compound  system  functional  remark  result
H-covered Ge(111)  neutral S atom on Ge's site, 1.25 nm² cell  HSE06-D3(BJ)//r²SCAN+rVV10  r2SCAN+rVV10 missed its lab check; includes a rearrangement of the surface; the dopant has lost some of that site's bonds  segregation energy from the eighth atomic layer to the top atomic layer (negative if favourable) -0.69 eV
H-covered diamond(111)  neutral N atom on C's site, simulation box cross-sectional area: 0.88 nm2  RPBE//r²SCAN+rVV10  r2SCAN+rVV10 missed its lab check; a carrier lies partly on the slab's underside; a state is metallic, and so sensitive to the k-mesh; may include the trapping of the dopant's carrier  segregation energy from the eighth atomic layer to the top atomic layer (negative if favourable) -0.58 eV; segregation energy from the eighth atomic layer to the fourth atomic layer (negative if favourable) -0.05 eV; segregation energy from the eighth atomic layer to the top atomic layer, with that site's H gone to the gas as ½ H2 (negative if favourable) -3.07 eV